DFT results

Crystal & Case & Method & Remark & Result \\
\hline
OH-functionalized amorphous HfO$_{2}$ (6.7 groups/nm²) & reaction O-ZrCl3* + H2O → O-ZrCl2(OH)* + HCl (co-reactant's ligand exchange; following O-H* + ZrCl4 → O-ZrCl3* + HCl; the grafted Zr is bonded to one O and one OH of the surface), in-plane supercell area of 1.19 nm² & transition-state theory on HSE06-D3(BJ)//r²SCAN+rVV10 & r2SCAN+rVV10 missed its lab check on barriers; a higher saddle may lie on the way; one patch of a glass that a learned potential made; the barrier may be largely the molecule's release from another site; the products lie above the transition state; the saddle may be that of another motion & log10(k/s⁻¹) from the adsorbed state at 400 °C 8.0 \\
low-density a-InGaZnO$_{4}$ model with ρ = 5.53 g·cm⁻³ & O vacancy with one H 3.2 Å away (charge 0; as H on metal; the missing O was bonded to 3 In and 1 Ga; the metals nearest to the vacant site are In at 1.9 Å, Zn at 2.1 Å, In at 2.3 Å, Ga at 3.0 Å and Ga at 3.5 Å) & LAK on r²SCAN geometries & not checked against measurements; a learned potential made the glass; this form is never the stable one in HSE06 & RMS field spread σ$_{B}$ of the whole In, Ga and H EPR hyperfine pattern about its center of gravity 398.5 mT; standard deviation σ of the entire In, Ga and H hyperfine pattern in ESR after removing the nucleus with the largest contribution 52.3 mT; participation ratio P of the spin distribution (~170-atom cell, whole cell = 1) 0.047 \\
gas-phase dissociation MnCp(CO)2(OH2)⁻ (in loosely held pieces) → MnCp(CO)2⁻ + H2O & - & ωB97M-V//ωB97X-D3(BJ) & not checked against measurements; the double hybrid and the other functionals disagree & fragmentation energy at 0 K 0.41 eV \\
YAG (YAG) & aluminum-site lithium, substitutional on Wyckoff letter d (multiplicity 24), surrounded by 4 oxygen atoms averaging 1.77 Å away & DD-RSH-CAM & a further charge may be stable & most positive stable charge state 3 e; minimum stable charge q$_{min}$ -2 e \\
amorphous In-Ga-Zn oxide (In:Ga:Zn = 5:1:6) & H atom (neighbours In at 1.81 Å (which has 4 O), In at 2.19 Å (5 O); nearest O at 2.65 and 2.65 Å) at an O vacancy holding one H (charge -1; as H on metal; the missing O was bonded to 3 In and 1 Ga; nearest metals In at 2.2 Å, In at 2.6 Å, Ga at 2.7 Å, In at 2.8 Å and In at 3.3 Å) & LAK on r²SCAN geometries & such values missed their lab check, which had only other elements; a learned potential made the glass; it may ionize in a larger cell; metals trap two of the electrons, and in HSE06 such forms are almost never as stable as charge +1 & quadrupolar coupling C_Q(²H) 0.047 MHz; electric field gradient asymmetry parameter 0.40 \\
reaction Ru(C6H6)* → Ru(cyclo[CCHCHCHCHCH])* + H* on Al/Ru-terminated RuAl(110) & - & harmonic transition-state theory on RPBE//rev-vdW-DF2 & an adsorbate's ring lies on the surface, and has nearly left its metal & log10 of the backward rate constant in site⁻¹ s⁻¹ at 300 °C and unit coverages 4.2 \\
amorphous InGaZnO_x (In/Ga/Zn molar ratio 10/1/1) & In atom (bonded to 6 O; to 5 O without the defect; 3.04 Å from the defect) at an O vacancy with one H 3.1 Å away (charge -1; as H on metal; the missing O was bonded to 4 In; the metals nearest to the vacant site are In at 1.7 Å, In at 1.9 Å, In at 2.2 Å, In at 3.1 Å and In at 3.7 Å) & r2SCAN meta-GGA & not checked against measurements; a learned potential made the glass; it may ionize in a larger cell; metals trap two of the electrons, and in HSE06 such forms are almost never as stable as charge +1; without the cell's charged background, about 0.2 eV higher per unit of positive charge; with the core hole its sign may differ & initial-state In 1s core-level binding energy shift relative to the In average in the defect-free film 0.19 eV; In 1s binding energy shift in the initial-state approximation, relative to the same atom without the defect -0.12 eV \\
reaction Ir(EtCp)(chd)(g) + 39/2 O3(g) → Ir(s) + C6H6(g) + 7 CO2(g) + 39/2 O2(g) + 11/2 H2O(g) & chd: 1,3-cyclohexadiene & ωB97M(2) with measured sublimation enthalpies & the same calculation in ωB97M-V missed its lab check & 298 K reaction enthalpy -78.05 eV \\
hydroxylated α-cristobalite SiO$_{2}$(101) (single silanols, 4.9 OH/nm²) & band of the antisymmetric N-C stretch of CH2 bonded to C and N (mixed with the rock of CH3 bonded to C; rock of CH2 bonded to C and N; one mode per cell) at the reacting site after the step O-SiMe3* + SiH2(NEt2)2 → O-SiH2(NEt2)* + SiMe3(NEt2) (earlier: SiMe3(NMe2) binds at O-H and loses NMe2 as HNMe2), in-plane cell area of 1.6 nm² & rev-vdW-DF2 & the product may have lower forms & average bond length for the stretching mode 1.485 Å \\
indium gallium oxide (amorphous, 1 In per 5 Ga) & O atom (bonded to 2 In and 1 Ga; 3.21 Å from the defect) at interstitial H (charge +1; as a hydroxyl; nearest metals Ga at 2.5 Å, Ga at 2.6 Å, In at 2.8 Å, Ga at 2.8 Å and Ga at 2.8 Å) & HSE06 on r²SCAN geometries & such values missed their lab check; a learned potential made the glass; includes a lasting rearrangement of the glass & ¹⁷O NMR quadrupolar coupling parameter C_Q 4.83 MHz \\
antipolar o-ZrO$_{2}$ (Pbca) with 12.5% of cation sites occupied by Al and 6.25% by Mo & relaxed lattice parameters and positions (zero stress), one Zr$_{26}$Al$_{4}$Mo$_{2}$O$_{64}$ SQS, no configurational averaging & GGA-PBEsol & not checked against measurements & shortest cell edge in the pseudocubic setting 4.978 Å; pseudocubic lattice parameter b$_{pc}$, with a$_{pc}$ ≤ b$_{pc}$ ≤ c$_{pc}$ 5.026 Å; longest pseudocubic lattice constant 5.195 Å \\
splitting of Rh(CH$_{2}$CHCH$_{2}$)$_{3}$* into co-products Rh(CH$_{2}$CHCH$_{2}$)$_{2}$* and CH$_{2}$CHCH$_{2}$* on the (100) face of rhodium & - & optB88-vdW//rev-vdW-DF2 & this method puts whole depositions too far uphill; a bond is so stretched that an adsorbate may be little more than its pieces & Δ$_{r}$E for separately adsorbed species -0.69 eV \\